DFT results

| Compound | Symmetry | System | Theory | Remark | Result |
|---|---|---|---|---|---|
| FePt$_4$Ga$_2$ | Ibam | - | r²SCAN | - | density 15.46 g/cm³; cohesive energy 5.17 eV/atom; states at Fermi level 0.397 per eV per atom |
| Ba$_2$Al$_2$Se$_5$ | Pbca | - | r2SCAN+rVV10 | - | shear modulus 20 GPa; Young's modulus 52 GPa |
| LaNiIrAs$_2$ | P4/nmm | - | r²SCAN | - | shear modulus 73 GPa; Young's modulus 188 GPa |
| K$_3$Bi$_2$V$_3$O$_{12}$(010) | C2/c | - | r²SCAN | - | surface energy 0.4 J/m2 |
| Zr$_2$Te(001) | P4/nmm | - | GGA-PBEsol | - | work function 4.1 eV |
| TcPt$_3$ | Pm-3m | - | r²SCAN | the magnetic order is undecided | magnetic moment 0.8 μB/atom |
| Y$_3$Sb$_5$O$_{12}$ | I-43m | - | HSE | - | calculated least direct gap 4.31 eV; calculated band gap with spin-orbit coupling 4.28 eV; density 5.66 g/cm³; energy above competing phases -38 meV/atom |
| CsZnP | P63/mmc | (11-22) surface | r²SCAN | - | surface energy 0.3 J/m2 |
| C2H6BPO3 | P3 | - | r2SCAN+rVV10 | - | density 1.53 g/cm³; energy above competing phases 53 meV/atom; cohesive energy 4.67 eV/atom |
| Na$_2$CuSbSe$_4$(001) | I-4 | - | r²SCAN | - | surface energy 0.3 J/m2 |
| stannic oxide (SnO$_2$) | P2$_1$/c | - | G₀W₀@r2SCAN (with r2SCAN's spin-orbit coupling added) | - | calculated least direct gap by G0W0 with spin-orbit coupling 3.69 eV; calculated excess of the least direct gap over the band gap by G0W0 with spin-orbit coupling 0.08 eV |
| Ga$_5$Al$_3$GeO$_{14}$(01-1) | P1 | - | r²SCAN | - | surface energy 1.1 J/m2 |
| Sc15VReRu8Pt7 | R3m | - | GGA-PBEsol | - | density 9.89 g/cm³; energy above competing phases 82 meV/atom; states at Fermi level 0.24 per eV per atom |
| MgRu(SO4)2 | C2/m | - | HSE | - | calculated band gap 3.5 eV |
| CsHf$_2$TaS$_6$ | P6$_3$/mcm | - | r²SCAN | - | volume 29 Å³/atom |
| Mn$_3$AlI$_7$ | R-3 | - | r2SCAN+U+rVV10 | - | largest atomic moment 4.62 μB; magnetisation 0.00 T; lead of parallel spins over the best other order -1 meV per magnetic atom |